Calculated properties

Compound & Space group & Case & Method & γ$_{surf}$ [J/m^2] \\
\hline
orthorhombic Bi$_{2}$ZnSr & #63 & (021) slab & r²SCAN+rVV10 & 0.39 \\